Relaxed structures from a DFT study of the etch step (*N)SiCl3 + Cl2(g) → *NCl + SiCl4(g) (Cl2 breaking the last Si-N back bond; once the site has reacted with 2 HCl) on β-Si3N4(0001) with 6.0 Cl and 6.0 NH per nm²

They can include metastable forms, forms that only their symmetry keeps from distorting, and reference structures, such as a clean host or a free molecule. Many lattices were held, and may come from another functional. Learned potentials proposed many of the starting structures, and made any amorphous part.

A slab (10 Cl, 28 H, 60 N and 45 Si atoms), relaxed in r2SCAN+rVV10 with the first 60 atoms held:
143
Lattice="13.1581 0 0 -6.5791 11.3953 0 0 0 22.5" pbc="T T F"
H 10.907 0.976 6
H 6.859 1.361 6
H 1.971 1.461 6
H 4.328 4.775 6
H 0.28 5.159 6
H 8.55 5.26 6
H -2.251 8.573 6
H 6.859 8.958 6
H 1.971 9.058 6
H 4.546 1.866 6.36
H -0.657 2.727 6.36
H 9.269 3.005 6.359
H -2.033 5.664 6.36
H 5.922 6.525 6.36
H 2.689 6.803 6.359
H 4.546 9.463 6.36
H -0.657 10.323 6.36
H -3.89 10.602 6.359
N 8.772 0 7.197
Si 10.487 0.212 7.197
Si 7.731 1.379 7.197
Si 1.52 2.207 7.197
N -0.203 2.392 7.197
N 4.609 2.426 7.197
N 8.752 2.779 7.197
N 2.193 3.798 7.197
Si 3.908 4.011 7.197
Si 1.152 5.177 7.197
Si 8.099 6.006 7.197
N -1.97 6.225 7.197
N 6.376 6.191 7.197
N 2.173 6.577 7.197
N -4.386 7.597 7.197
Si -2.672 7.809 7.197
Si 7.731 8.975 7.197
Si 1.52 9.804 7.197
N -0.203 9.989 7.197
N 4.609 10.023 7.197
N -4.406 10.375 7.197
N 4.386 0 8.649
N 10.985 1.02 8.649
N 1.97 1.372 8.649
N 6.783 1.406 8.649
Si 5.059 1.591 8.649
Si -1.152 2.42 8.649
Si 9.251 3.586 8.649
N -2.193 3.799 8.649
N 4.406 4.818 8.649
N 0.203 5.205 8.649
N 8.549 5.171 8.649
Si -1.52 5.389 8.649
Si 5.427 6.218 8.649
Si 2.672 7.384 8.649
N 4.386 7.597 8.649
N -2.173 8.617 8.649
N 1.97 8.969 8.649
N 6.782 9.003 8.649
Si 5.059 9.188 8.649
Si -1.152 10.017 8.649
Si -3.908 11.183 8.649
Si 10.486 0.195 10.086
Si 7.741 1.37 10.088
N -0.209 2.382 10.093
N 4.617 2.433 10.084
N 8.764 2.778 10.093
N 2.19 3.782 10.12
Si 3.9 4.013 10.093
Si 1.158 5.164 10.1
Si 8.091 6.011 10.095
N -1.948 6.22 10.1
N 6.367 6.187 10.091
N 2.16 6.583 10.091
N -4.385 7.598 10.1
Si -2.67 7.807 10.098
Si 7.739 8.989 10.097
Si 1.504 9.798 10.098
N -0.22 9.986 10.098
N 4.62 10.017 10.092
N -4.413 10.405 10.108
N 2.199 11.384 10.092
Si 1.528 2.184 10.166
N 10.971 1.013 11.549
N 6.793 1.35 11.525
Si 5.087 1.618 11.539
Si -1.198 2.413 11.488
N 4.327 4.89 11.516
N 8.561 5.172 11.54
Si 5.411 6.226 11.54
Si 2.671 7.387 11.544
N -2.206 8.637 11.546
N 1.964 8.964 11.548
N 6.773 8.962 11.535
Si 5.068 9.185 11.548
N 4.378 0.031 11.632
Si 9.238 3.59 11.552
N -2.192 3.799 11.648
N 0.215 5.128 11.571
Si -1.501 5.391 11.558
N 4.381 7.61 11.634
Si -1.181 10.032 11.553
Si -3.924 11.206 11.591
N 1.947 1.387 11.675
N 4.808 2.658 12.849
N 8.723 2.701 12.906
N 6.428 6.177 12.903
N -2.013 6.282 12.905
N 2.169 6.507 12.907
N -0.177 9.978 12.926
N 4.586 10.084 12.912
N -4.469 10.274 12.912
Si 10.41 0.194 12.974
Si 7.722 1.34 12.974
N -0.188 2.324 12.956
Si 3.906 4.069 12.976
Si 1.191 5.143 13.007
Si 8.105 6 12.985
Si -2.709 7.821 12.985
Si 7.712 8.912 12.981
Si 1.496 9.792 12.986
N 2.157 11.365 13.022
N 2.213 3.767 13.136
N 8.761 7.57 13.052
Si 1.685 2.14 13.337
H -0.511 1.488 13.463
H -0.501 3.038 13.626
H 4.917 2.177 13.734
H 9.132 2.997 13.784
H -1.991 5.773 13.781
H 5.966 6.407 13.775
H 2.613 6.789 13.773
H 4.587 9.553 13.776
H -0.635 10.251 13.787
H -4.02 10.533 13.785
Cl 3.201 1.033 14.483
Cl 10.876 1.065 14.78
Cl 6.764 1.331 14.8
Cl 4.387 4.956 14.786
Cl 8.607 5.119 14.783
Cl 0.123 5.262 14.758
Cl -2.211 8.67 14.795
Cl 2.027 8.93 14.783
Cl 6.691 8.899 14.778
Cl 0.783 2.147 15.427

A slab (11 Cl, 29 H, 60 N and 45 Si atoms), relaxed in r2SCAN+rVV10 with the first 60 atoms held:
145
Lattice="13.1581 0 0 -6.5791 11.3953 0 0 0 22.5" pbc="T T F"
H 10.907 0.976 6
H 6.859 1.361 6
H 1.971 1.461 6
H 4.328 4.775 6
H 0.28 5.159 6
H 8.55 5.26 6
H -2.251 8.573 6
H 6.859 8.958 6
H 1.971 9.058 6
H 4.546 1.866 6.36
H -0.657 2.727 6.36
H 9.269 3.005 6.359
H -2.033 5.664 6.36
H 5.922 6.525 6.36
H 2.689 6.803 6.359
H 4.546 9.463 6.36
H -0.657 10.323 6.36
H -3.89 10.602 6.359
N 8.772 0 7.197
Si 10.487 0.212 7.197
Si 7.731 1.379 7.197
Si 1.52 2.207 7.197
N -0.203 2.392 7.197
N 4.609 2.426 7.197
N 8.752 2.779 7.197
N 2.193 3.798 7.197
Si 3.908 4.011 7.197
Si 1.152 5.177 7.197
Si 8.099 6.006 7.197
N -1.97 6.225 7.197
N 6.376 6.191 7.197
N 2.173 6.577 7.197
N -4.386 7.597 7.197
Si -2.672 7.809 7.197
Si 7.731 8.975 7.197
Si 1.52 9.804 7.197
N -0.203 9.989 7.197
N 4.609 10.023 7.197
N -4.406 10.375 7.197
N 4.386 0 8.649
N 10.985 1.02 8.649
N 1.97 1.372 8.649
N 6.783 1.406 8.649
Si 5.059 1.591 8.649
Si -1.152 2.42 8.649
Si 9.251 3.586 8.649
N -2.193 3.799 8.649
N 4.406 4.818 8.649
N 0.203 5.205 8.649
N 8.549 5.171 8.649
Si -1.52 5.389 8.649
Si 5.427 6.218 8.649
Si 2.672 7.384 8.649
N 4.386 7.597 8.649
N -2.173 8.617 8.649
N 1.97 8.969 8.649
N 6.782 9.003 8.649
Si 5.059 9.188 8.649
Si -1.152 10.017 8.649
Si -3.908 11.183 8.649
N 8.771 0.005 10.099
Si 10.489 0.207 10.093
Si 7.736 1.391 10.096
Si 1.501 2.213 10.095
N -0.22 2.406 10.087
N 4.63 2.426 10.085
N 8.756 2.796 10.1
Si 3.917 4.002 10.122
Si 1.158 5.186 10.123
Si 8.086 6.003 10.097
N -1.929 6.22 10.103
N 6.356 6.172 10.096
N 2.178 6.587 10.093
N 8.773 7.588 10.108
Si -2.665 7.797 10.098
Si 7.741 8.98 10.098
Si 1.515 9.811 10.092
N -0.21 9.984 10.092
N 4.617 10.018 10.092
N -4.387 10.368 10.094
N 2.197 3.802 10.183
N 10.977 1.023 11.542
N 2 1.337 11.452
N 6.778 1.404 11.544
Si 5.059 1.57 11.53
Si 2.68 7.405 11.538
N -2.183 8.622 11.547
N 1.98 8.979 11.541
Si -1.157 2.42 11.551
Si 9.255 3.606 11.558
N -2.186 3.808 11.642
N 4.386 4.808 11.609
N 0.25 5.187 11.616
N 8.554 5.187 11.551
Si -1.486 5.384 11.567
Si 5.415 6.219 11.556
N 4.394 7.608 11.625
N 6.8 9.03 11.557
Si 5.08 9.196 11.55
Si -1.147 10.001 11.553
Si -3.897 11.183 11.55
N -2.179 11.374 11.643
H 2.178 1.941 12.25
N 4.45 2.416 12.863
N -0.166 2.485 12.927
N 8.729 2.724 12.916
N -2.069 6.268 12.895
N 6.465 6.301 12.881
N 2.216 6.508 12.9
N -0.137 9.972 12.921
N 4.572 10.079 12.912
Si 10.45 0.22 12.977
Si 7.731 1.361 12.981
Si 8.132 6.068 12.974
Si -2.689 7.831 12.989
Si 7.74 9.004 13.008
Si 1.54 9.814 12.986
N -4.452 10.398 12.97
N 2.18 11.394 13.037
Si 3.972 4.011 13.1
Si 1.179 5.187 13.099
N -4.38 7.648 13.072
H 0.363 1.653 13.158
H 4.35 1.832 13.685
N 2.306 3.974 13.739
H -2.151 5.718 13.74
H 2.765 6.725 13.726
H 6.034 6.666 13.721
H -0.667 2.773 13.758
H 9.17 2.993 13.787
H 4.559 9.55 13.777
H -0.59 10.265 13.778
H -3.92 10.605 13.81
Cl 4.989 4.726 14.746
Cl 10.914 1.06 14.797
Cl 6.7 1.372 14.759
Cl 8.624 5.175 14.775
Cl 0.004 5.529 14.758
Cl -2.165 8.697 14.792
Cl 2.065 8.93 14.775
Cl 6.712 8.98 14.804
Si 2.145 3.414 15.385
Cl 3.438 1.849 15.774
Cl 0.401 2.528 15.961
Cl 2.503 4.812 16.827

A slab (13 Cl, 29 H, 60 N and 45 Si atoms), relaxed in r2SCAN+rVV10 with the first 60 atoms held:
147
Lattice="13.1581 0 0 -6.5791 11.3953 0 0 0 27.5" pbc="T T F"
H 10.907 0.976 6
H 6.859 1.361 6
H 1.971 1.461 6
H 4.328 4.775 6
H 0.28 5.159 6
H 8.55 5.26 6
H -2.251 8.573 6
H 6.859 8.958 6
H 1.971 9.058 6
H 4.546 1.866 6.36
H -0.657 2.727 6.36
H 9.269 3.005 6.359
H -2.033 5.664 6.36
H 5.922 6.525 6.36
H 2.689 6.803 6.359
H 4.546 9.463 6.36
H -0.657 10.323 6.36
H -3.89 10.602 6.359
N 8.772 0 7.197
Si 10.487 0.212 7.197
Si 7.731 1.379 7.197
Si 1.52 2.207 7.197
N -0.203 2.392 7.197
N 4.609 2.426 7.197
N 8.752 2.779 7.197
N 2.193 3.798 7.197
Si 3.908 4.011 7.197
Si 1.152 5.177 7.197
Si 8.099 6.006 7.197
N -1.97 6.225 7.197
N 6.376 6.191 7.197
N 2.173 6.577 7.197
N -4.386 7.597 7.197
Si -2.672 7.809 7.197
Si 7.731 8.975 7.197
Si 1.52 9.804 7.197
N -0.203 9.989 7.197
N 4.609 10.023 7.197
N -4.406 10.375 7.197
N 4.386 0 8.649
N 10.985 1.02 8.649
N 1.97 1.372 8.649
N 6.783 1.406 8.649
Si 5.059 1.591 8.649
Si -1.152 2.42 8.649
Si 9.251 3.586 8.649
N -2.193 3.799 8.649
N 4.406 4.818 8.649
N 0.203 5.205 8.649
N 8.549 5.171 8.649
Si -1.52 5.389 8.649
Si 5.427 6.218 8.649
Si 2.672 7.384 8.649
N 4.386 7.597 8.649
N -2.173 8.617 8.649
N 1.97 8.969 8.649
N 6.782 9.003 8.649
Si 5.059 9.188 8.649
Si -1.152 10.017 8.649
Si -3.908 11.183 8.649
N 8.771 0.005 10.104
Si 10.489 0.207 10.093
Si 7.735 1.391 10.096
Si 1.501 2.213 10.095
N -0.22 2.406 10.087
N 4.631 2.426 10.085
N 8.756 2.796 10.1
Si 3.917 4.002 10.121
Si 1.158 5.185 10.123
Si 8.085 6.003 10.096
N -1.928 6.221 10.103
N 6.356 6.174 10.096
N 2.178 6.588 10.094
N 8.773 7.589 10.111
Si -2.664 7.797 10.098
Si 7.742 8.98 10.097
Si 1.514 9.81 10.093
N -0.21 9.982 10.093
N 4.617 10.018 10.092
N -4.388 10.369 10.096
N 2.198 3.802 10.183
N 10.979 1.023 11.542
N 2 1.339 11.454
N 6.778 1.404 11.544
Si 5.059 1.57 11.53
Si 2.677 7.404 11.541
N -2.184 8.621 11.548
N 1.979 8.979 11.543
Si 5.077 9.196 11.55
Si -1.157 2.421 11.551
Si 9.254 3.606 11.557
N -2.186 3.808 11.64
N 4.387 4.809 11.608
N 0.249 5.185 11.615
N 8.553 5.187 11.55
Si -1.486 5.383 11.566
Si 5.414 6.22 11.555
N 4.391 7.608 11.629
N 6.798 9.029 11.555
Si -1.147 10 11.553
Si -3.898 11.184 11.554
N -2.181 11.373 11.644
H 2.179 1.944 12.25
N 4.453 2.418 12.862
N -0.166 2.489 12.927
N 8.729 2.725 12.915
N -2.073 6.265 12.892
N 6.467 6.305 12.878
N 2.21 6.507 12.902
N -0.138 9.976 12.921
N 4.57 10.08 12.912
N 8.76 0 13.042
Si 10.45 0.222 12.978
Si 7.731 1.362 12.982
Si 8.133 6.068 12.973
Si -2.686 7.831 12.991
Si 7.742 9.003 13.002
Si 1.539 9.816 12.987
N -4.456 10.4 12.976
Si 3.974 4.013 13.099
Si 1.178 5.18 13.099
N -4.379 7.65 13.076
H 0.364 1.658 13.162
H 4.349 1.833 13.685
N 2.31 3.972 13.738
H -2.154 5.714 13.737
H 2.759 6.722 13.729
H 6.033 6.657 13.722
H -0.667 2.78 13.757
H 9.175 2.99 13.786
H 4.519 9.54 13.768
H -0.591 10.271 13.777
H -3.924 10.603 13.817
Cl 4.988 4.738 14.744
Cl 10.914 1.066 14.795
Cl 6.701 1.376 14.758
Cl 8.622 5.176 14.774
Cl -0.007 5.506 14.754
Cl -2.153 8.691 14.789
Cl 2.065 8.93 14.775
Cl 6.685 8.965 14.794
Si 2.158 3.41 15.386
Cl 3.478 1.876 15.782
Cl 0.428 2.495 15.957
Cl 2.492 4.82 16.821
Cl -4.702 10.146 17.017
Cl -3.504 10.824 18.464

A slab (13 Cl, 29 H, 60 N and 45 Si atoms), relaxed in r2SCAN+rVV10 with the first 60 atoms held:
147
Lattice="13.1581 0 0 -6.5791 11.3953 0 0 0 27.5" pbc="T T F"
H 10.907 0.976 6
H 6.859 1.361 6
H 1.971 1.461 6
H 4.328 4.775 6
H 0.28 5.159 6
H 8.55 5.26 6
H -2.251 8.573 6
H 6.859 8.958 6
H 1.971 9.058 6
H 4.546 1.866 6.36
H -0.657 2.727 6.36
H 9.269 3.005 6.359
H -2.033 5.664 6.36
H 5.922 6.525 6.36
H 2.689 6.803 6.359
H 4.546 9.463 6.36
H -0.657 10.323 6.36
H -3.89 10.602 6.359
N 8.772 0 7.197
Si 10.487 0.212 7.197
Si 7.731 1.379 7.197
Si 1.52 2.207 7.197
N -0.203 2.392 7.197
N 4.609 2.426 7.197
N 8.752 2.779 7.197
N 2.193 3.798 7.197
Si 3.908 4.011 7.197
Si 1.152 5.177 7.197
Si 8.099 6.006 7.197
N -1.97 6.225 7.197
N 6.376 6.191 7.197
N 2.173 6.577 7.197
N -4.386 7.597 7.197
Si -2.672 7.809 7.197
Si 7.731 8.975 7.197
Si 1.52 9.804 7.197
N -0.203 9.989 7.197
N 4.609 10.023 7.197
N -4.406 10.375 7.197
N 4.386 0 8.649
N 10.985 1.02 8.649
N 1.97 1.372 8.649
N 6.783 1.406 8.649
Si 5.059 1.591 8.649
Si -1.152 2.42 8.649
Si 9.251 3.586 8.649
N -2.193 3.799 8.649
N 4.406 4.818 8.649
N 0.203 5.205 8.649
N 8.549 5.171 8.649
Si -1.52 5.389 8.649
Si 5.427 6.218 8.649
Si 2.672 7.384 8.649
N 4.386 7.597 8.649
N -2.173 8.617 8.649
N 1.97 8.969 8.649
N 6.782 9.003 8.649
Si 5.059 9.188 8.649
Si -1.152 10.017 8.649
Si -3.908 11.183 8.649
Si 10.492 0.202 10.094
Si 7.741 1.38 10.094
Si 1.503 2.216 10.094
N -0.222 2.402 10.09
N 4.638 2.423 10.097
N 8.752 2.792 10.098
Si 3.917 3.999 10.11
Si 1.157 5.182 10.109
Si 8.092 6.008 10.095
N -1.947 6.223 10.099
N 6.364 6.186 10.094
N 2.177 6.586 10.092
N -4.384 7.594 10.106
Si -2.667 7.804 10.098
Si 7.74 8.981 10.098
Si 1.515 9.803 10.097
N -0.211 9.981 10.096
N 4.619 10.012 10.096
N -4.39 10.375 10.1
N 2.197 11.391 10.103
N 2.199 3.804 10.153
N 10.974 1.022 11.542
N 2.023 1.355 11.454
N 6.797 1.377 11.546
Si 5.083 1.574 11.547
Si -1.17 2.427 11.548
N 1.984 8.969 11.548
Si 9.244 3.602 11.557
N -2.201 3.812 11.636
N 4.408 4.815 11.574
N 0.217 5.179 11.573
N 8.559 5.189 11.55
Si -1.505 5.388 11.558
Si 5.427 6.22 11.553
Si 2.67 7.385 11.551
N 4.387 7.596 11.645
N -2.187 8.627 11.551
N 6.795 9.006 11.555
Si 5.075 9.185 11.555
Si -1.145 10.004 11.561
Si -3.895 11.192 11.556
N -2.176 11.382 11.663
H 2.196 1.977 12.239
N -0.195 2.491 12.928
N 4.611 2.459 12.919
N 8.724 2.723 12.921
N 6.455 6.237 12.904
N -2.016 6.281 12.916
N 2.168 6.467 12.896
N -0.127 9.971 12.926
N 4.585 10.076 12.918
Si 10.47 0.219 12.985
Si 7.743 1.349 12.988
Si 4.006 4.023 13.05
Si 1.139 5.122 13.038
Si 8.129 6.051 12.981
Si -2.686 7.827 12.992
Si 7.74 8.989 13.002
Si 1.552 9.809 12.992
N -4.464 10.391 12.963
H 0.376 1.684 13.14
N -4.379 7.631 13.063
N 2.2 11.388 13.06
N 2.299 3.857 13.343
H 2.714 6.656 13.731
H 4.556 1.9 13.761
H -0.679 2.769 13.772
H 9.172 2.997 13.788
H -2.038 5.745 13.775
H 6.011 6.56 13.755
H 4.572 9.548 13.783
H -0.582 10.254 13.786
H -3.952 10.613 13.811
Cl 2.115 2.74 14.661
Cl 10.979 1.06 14.804
Cl 6.737 1.341 14.795
Cl 4.652 4.874 14.825
Cl 0.089 5.243 14.807
Cl 8.634 5.167 14.781
Cl -2.187 8.709 14.797
Cl 2.078 8.906 14.771
Cl 6.711 8.943 14.797
Cl 2.161 0.113 16.729
Cl -0.025 2.456 17.526
Cl 5.759 10.665 17.885
Si 0.669 0.623 18.011
Cl 1.407 0.649 19.889

A slab (13 Cl, 29 H, 60 N and 45 Si atoms), relaxed in r2SCAN+rVV10 with the first 60 atoms held:
147
Lattice="13.1581 0 0 -6.5791 11.3953 0 0 0 27.5" pbc="T T F"
H 10.907 0.976 6
H 6.859 1.361 6
H 1.971 1.461 6
H 4.328 4.775 6
H 0.28 5.159 6
H 8.55 5.26 6
H -2.251 8.573 6
H 6.859 8.958 6
H 1.971 9.058 6
H 4.546 1.866 6.36
H -0.657 2.727 6.36
H 9.269 3.005 6.359
H -2.033 5.664 6.36
H 5.922 6.525 6.36
H 2.689 6.803 6.359
H 4.546 9.463 6.36
H -0.657 10.323 6.36
H -3.89 10.602 6.359
N 8.772 0 7.197
Si 10.487 0.212 7.197
Si 7.731 1.379 7.197
Si 1.52 2.207 7.197
N -0.203 2.392 7.197
N 4.609 2.426 7.197
N 8.752 2.779 7.197
N 2.193 3.798 7.197
Si 3.908 4.011 7.197
Si 1.152 5.177 7.197
Si 8.099 6.006 7.197
N -1.97 6.225 7.197
N 6.376 6.191 7.197
N 2.173 6.577 7.197
N -4.386 7.597 7.197
Si -2.672 7.809 7.197
Si 7.731 8.975 7.197
Si 1.52 9.804 7.197
N -0.203 9.989 7.197
N 4.609 10.023 7.197
N -4.406 10.375 7.197
N 4.386 0 8.649
N 10.985 1.02 8.649
N 1.97 1.372 8.649
N 6.783 1.406 8.649
Si 5.059 1.591 8.649
Si -1.152 2.42 8.649
Si 9.251 3.586 8.649
N -2.193 3.799 8.649
N 4.406 4.818 8.649
N 0.203 5.205 8.649
N 8.549 5.171 8.649
Si -1.52 5.389 8.649
Si 5.427 6.218 8.649
Si 2.672 7.384 8.649
N 4.386 7.597 8.649
N -2.173 8.617 8.649
N 1.97 8.969 8.649
N 6.782 9.003 8.649
Si 5.059 9.188 8.649
Si -1.152 10.017 8.649
Si -3.908 11.183 8.649
N 8.771 0.005 10.102
Si 10.489 0.207 10.094
Si 7.735 1.391 10.096
Si 1.502 2.212 10.096
N -0.22 2.405 10.087
N 4.63 2.426 10.086
N 8.756 2.795 10.1
Si 3.917 4.002 10.121
Si 1.158 5.185 10.122
Si 8.086 6.003 10.096
N -1.928 6.222 10.102
N 6.356 6.172 10.095
N 2.178 6.588 10.093
N 8.773 7.589 10.109
Si -2.665 7.797 10.098
Si 7.741 8.98 10.098
Si 1.515 9.811 10.093
N -0.21 9.983 10.092
N 4.616 10.018 10.092
N -4.387 10.369 10.096
N 2.198 3.801 10.184
N 10.976 1.025 11.542
N 2.002 1.338 11.454
N 6.777 1.404 11.544
Si 5.058 1.57 11.531
Si 2.678 7.406 11.54
N -2.183 8.622 11.547
N 1.981 8.98 11.542
Si -1.157 2.421 11.552
Si 9.254 3.606 11.558
N -2.186 3.808 11.641
N 4.386 4.809 11.608
N 0.249 5.184 11.614
N 8.555 5.187 11.55
Si -1.488 5.383 11.565
Si 5.415 6.22 11.555
N 4.392 7.608 11.628
N 6.799 9.029 11.555
Si 5.079 9.197 11.55
Si -1.146 10 11.553
Si -3.898 11.181 11.555
N -2.18 11.373 11.646
H 2.179 1.942 12.251
N 4.452 2.419 12.866
N -0.163 2.485 12.927
N 8.727 2.726 12.916
N -2.073 6.266 12.891
N 6.468 6.299 12.877
N 2.208 6.511 12.902
N -0.136 9.975 12.92
N 4.57 10.081 12.911
N 8.76 0.001 13.04
Si 10.451 0.222 12.978
Si 7.731 1.361 12.981
Si 8.134 6.069 12.972
Si -2.688 7.831 12.989
Si 7.737 9.003 13.009
Si 1.541 9.816 12.987
N -4.457 10.399 12.977
Si 3.976 4.015 13.099
Si 1.177 5.184 13.095
N -4.38 7.65 13.072
H 0.366 1.653 13.155
H 4.357 1.833 13.688
N 2.311 3.98 13.741
H -2.153 5.716 13.737
H 2.758 6.726 13.728
H 6.039 6.673 13.715
H -0.663 2.771 13.759
H 9.167 2.996 13.788
H 4.561 9.553 13.776
H -0.591 10.26 13.779
H -3.929 10.6 13.821
Cl 4.987 4.745 14.744
Cl 10.918 1.063 14.797
Cl 6.698 1.371 14.758
Cl 8.626 5.179 14.775
Cl -0.011 5.498 14.752
Cl -2.152 8.684 14.789
Cl 2.063 8.932 14.777
Cl 6.688 8.961 14.791
Si 2.154 3.446 15.393
Cl 3.506 1.931 15.818
Cl 0.443 2.495 15.961
Cl 2.476 4.865 16.819
Cl -4.129 10.687 17.073
Cl -4.449 8.85 17.783

A slab (13 Cl, 29 H, 60 N and 45 Si atoms), relaxed in r2SCAN+rVV10 with the first 60 atoms held:
147
Lattice="13.1581 0 0 -6.5791 11.3953 0 0 0 27.5" pbc="T T F"
H 10.907 0.976 6
H 6.859 1.361 6
H 1.971 1.461 6
H 4.328 4.775 6
H 0.28 5.159 6
H 8.55 5.26 6
H -2.251 8.573 6
H 6.859 8.958 6
H 1.971 9.058 6
H 4.546 1.866 6.36
H -0.657 2.727 6.36
H 9.269 3.005 6.359
H -2.033 5.664 6.36
H 5.922 6.525 6.36
H 2.689 6.803 6.359
H 4.546 9.463 6.36
H -0.657 10.323 6.36
H -3.89 10.602 6.359
N 8.772 0 7.197
Si 10.487 0.212 7.197
Si 7.731 1.379 7.197
Si 1.52 2.207 7.197
N -0.203 2.392 7.197
N 4.609 2.426 7.197
N 8.752 2.779 7.197
N 2.193 3.798 7.197
Si 3.908 4.011 7.197
Si 1.152 5.177 7.197
Si 8.099 6.006 7.197
N -1.97 6.225 7.197
N 6.376 6.191 7.197
N 2.173 6.577 7.197
N -4.386 7.597 7.197
Si -2.672 7.809 7.197
Si 7.731 8.975 7.197
Si 1.52 9.804 7.197
N -0.203 9.989 7.197
N 4.609 10.023 7.197
N -4.406 10.375 7.197
N 4.386 0 8.649
N 10.985 1.02 8.649
N 1.97 1.372 8.649
N 6.783 1.406 8.649
Si 5.059 1.591 8.649
Si -1.152 2.42 8.649
Si 9.251 3.586 8.649
N -2.193 3.799 8.649
N 4.406 4.818 8.649
N 0.203 5.205 8.649
N 8.549 5.171 8.649
Si -1.52 5.389 8.649
Si 5.427 6.218 8.649
Si 2.672 7.384 8.649
N 4.386 7.597 8.649
N -2.173 8.617 8.649
N 1.97 8.969 8.649
N 6.782 9.003 8.649
Si 5.059 9.188 8.649
Si -1.152 10.017 8.649
Si -3.908 11.183 8.649
N 8.771 0.005 10.102
Si 10.489 0.207 10.094
Si 7.735 1.391 10.096
Si 1.501 2.212 10.096
N -0.22 2.405 10.087
N 4.63 2.426 10.085
N 8.756 2.796 10.1
Si 3.917 4.002 10.121
Si 1.158 5.185 10.122
Si 8.086 6.003 10.096
N -1.928 6.222 10.102
N 6.357 6.174 10.095
N 2.178 6.588 10.093
N 8.773 7.589 10.111
Si -2.664 7.797 10.099
Si 7.742 8.981 10.098
Si 1.515 9.81 10.093
N -0.21 9.983 10.093
N 4.617 10.018 10.091
N -4.388 10.37 10.097
N 2.198 3.801 10.183
N 10.978 1.023 11.542
N 1.999 1.338 11.455
N 6.778 1.403 11.544
Si 5.058 1.571 11.531
Si 2.677 7.404 11.541
N -2.183 8.622 11.548
N 1.98 8.979 11.542
Si -1.157 2.42 11.551
Si 9.254 3.606 11.557
N -2.186 3.807 11.638
N 4.386 4.81 11.607
N 0.249 5.184 11.614
N 8.555 5.188 11.55
Si -1.487 5.382 11.563
Si 5.415 6.22 11.554
N 4.392 7.608 11.628
N 6.799 9.031 11.556
Si 5.078 9.196 11.55
Si -1.147 10.002 11.553
Si -3.899 11.184 11.556
N -2.181 11.374 11.646
H 2.17 1.943 12.254
N 4.456 2.421 12.864
N -0.167 2.489 12.928
N 8.728 2.725 12.916
N -2.076 6.262 12.889
N 6.47 6.304 12.876
N 2.209 6.507 12.902
N -0.136 9.978 12.92
N 4.567 10.079 12.911
N 8.76 0.001 13.041
Si 10.45 0.222 12.978
Si 7.73 1.362 12.982
Si 8.135 6.069 12.973
Si -2.684 7.829 12.99
Si 7.741 9.003 13.005
Si 1.54 9.816 12.986
N -4.457 10.401 12.98
Si 3.974 4.015 13.098
Si 1.177 5.18 13.097
N -4.378 7.652 13.079
H 0.358 1.657 13.168
H 4.351 1.837 13.687
N 2.309 3.973 13.737
H -2.151 5.713 13.736
H 2.761 6.719 13.728
H 6.035 6.657 13.719
H -0.667 2.787 13.756
H 9.169 2.995 13.787
H 4.526 9.541 13.769
H -0.59 10.267 13.778
H -3.926 10.603 13.823
Cl 4.983 4.75 14.743
Cl 10.919 1.062 14.797
Cl 6.7 1.373 14.759
Cl 8.622 5.177 14.775
Cl -0.011 5.501 14.752
Cl -2.127 8.674 14.786
Cl 2.063 8.93 14.776
Cl 6.673 8.963 14.791
Si 2.16 3.42 15.388
Cl 3.49 1.898 15.795
Cl 0.435 2.493 15.956
Cl 2.481 4.839 16.818
Cl -4.511 10.108 16.934
Cl -2.888 10.505 18.022
